interstitial hydrogen near the interface between amorphous La2O3 and the underlying amorphous HfO2, on the a-La2O3 side, 0.7 Å from interface 1, bonds: 1 O at charge +1, 1 Hf and 2 La at charge -1
functional: HISS
remark: one site in one model; a metastable level in HSE06; its depth differs with its charge; the same calculation in HSE06 missed its lab check
ε(+1/0) − E_VBM, a-La2O3: 5.21 eV

N-decorated O vacancy near the interface of amorphous La2O3 on amorphous SiO2, 0.5 Å from interface 1 on the amorphous La2O3 side
functional: r2SCAN
remark: one site in one model; the same calculation in HSE06 missed its lab check
ε(+1/-1) − E_VBM, a-La2O3: 1.26 eV